DFT results

When a RbH2PO3(011) slab in P21/c (outermost layer H, subsurface H2O4) is calculated with DFT (r2SCAN), the outward relaxation of surface H atoms relative to the slab center is 0.36 Å.
We ran DFT (r2SCAN) on the (30-1) facet of samarium erbium sulfide (SmEr3S6) in P21/m (outermost layer S, subsurface 2 S, S and 2 S) and found that its outward relaxation of surface S atoms relative to the slab center is -0.14 Å.
When the (10-10) facet of neodymium platinum boride (NdPt2B) in P6222 (outermost layer a half layer of NdB, subsurface 2 Pt) is calculated with DFT (r2SCAN), the outward relaxation of surface Nd atoms relative to the slab center is -0.17 Å and the outward relaxation of surface B atoms relative to the slab center is -0.20 Å.
We ran DFT (r2SCAN) on an intermetallic Zr3Co2CuAl3(10-10) slab in P-62m (outermost layer a half layer of ZrCuAl, subsurface Al) and found that its outward relaxation of surface Cu atoms relative to the slab center is -0.09 Å, its outward relaxation of surface Al atoms relative to the slab center is 0.04 Å and its outward relaxation of surface Zr atoms relative to the slab center is -0.25 Å.
When a Sc5SbS4(011) slab in Immm (outermost layer a half layer of Sc, subsurface S, Sc, S and Sc) is calculated with DFT (r2SCAN), the outward relaxation of surface Sc atoms relative to the slab center is -0.16 Å.
When an intermetallic Y2Ru2In(011) slab in Immm (outermost layer a half layer of In, subsurface YRu) is calculated with DFT (r2SCAN), the outward relaxation of surface In atoms relative to the slab center is -0.05 Å.
We ran DFT (r2SCAN) on a Cu2Te2O5Cl2(110) slab in P-4 (outermost layer O, subsurface Cl) and found that its outward relaxation of surface O atoms relative to the slab center is -0.05 Å.
We ran r2SCAN+rVV10 on the (102) surface of Cd3BeTe4 in I-42m (ending in Te over Cd3BeTe2) and found that its outward relaxation of surface Te atoms relative to the slab center is 0.20 Å.